Calculated properties

rhombohedral MgBe$_4$S$_2$Se$_3$ in R3m was studied in r2SCAN, where its mass density equals 3.394 g/cm³, its average nearest-neighbour interatomic distance equals 2.188 Å, its unit cell dimension a equals 3.672 Å, its lattice parameter c equals 45.44 Å and its average distance from the Be site to its 4 nearest neighbors equals 2.221 Å.